DFT results

compound	symmetry	method	shear modulus of elasticity [GPa]	Young modulus [GPa]	Poisson coefficient	ρ_calc [g/cc]	modulus of hydrostatic compression [GPa]	elastic anisotropy (universal index)
Zr3Ni2Pd2Sb4	Pm	r2SCAN	41.2	110	0.34	8.22	111	0.35